First-principles data

| Crystal | Case | Theory | Remark | Result |
|---|---|---|---|---|
| the reaction Rh(cod)(Cp)* → Rh(cod)* + (Cp)* on Rh(111) precovered with 10.2 H per nm² | 1.57 nm² cell, cod: 1,5-cyclooctadiene | rev-vdW-DF2 | this method missed its lab check on clean surfaces' barriers; any barrier to entering the layer is left out; the saddle is mainly another motion than the bond's breaking | Ea,app (from the gas-phase reactant) -0.62 eV |
| reaction Mo(CH2CHCH2)Cp(CO)2* → Mo(CH2CHCH2)Cp(CO)* + CO* on Mo(110) precovered with 1.7 (Cp) per nm² | A = 1.75 nm² | r2SCAN+rVV10//rev-vdW-DF2 | the same calculation in rev-vdW-DF2 missed its lab check on clean surfaces' barriers | Ea,app (from the gas-phase reactant) -5.36 eV; transition-state energy relative to that on the clean surface, both referenced to the gas phase -0.03 eV |
| reaction Ru(tmm)(CO)3* → Ru(CO)3* + tmm* on Ru(0001) precovered with 3.1 tmm per nm² | 1.59 nm² cell, tmm: trimethylenemethane | RPBE//rev-vdW-DF2 | only an estimate, as no saddle converged | Ea,app (from the gas-phase reactant) 6.00 eV |
| reaction AlH3(N(CH3)3)* → AlH2(N(CH3)3)* + H* on Ir(111) precovered with 11.6 F per nm² | A = 1.03 nm² | RPBE//rev-vdW-DF2 | the saddle has no imaginary mode on a rigid slab | Ea,app (from the gas-phase reactant) -5.02 eV |
| SiH₂Cl₂* → SiH₂Cl* + Cl* on Si-terminated C54-TiSi₂(111) with 8.8 Br/nm² preadsorbed | A = 1.36 nm² | rev-vdW-DF2 | this method missed its lab check on clean surfaces' barriers; the layer has a lower arrangement that the search missed; the surface itself rearranges; counts from the reactant's rearranged layer; the top may be too high, as its layer is in a higher form than the reactant's; the search may have missed a lower arrangement of the layer; may include a further rebuilding of the surface; the layer is metastable; only an estimate, as no saddle converged | Ea,app (from the gas-phase reactant) 2.54 eV |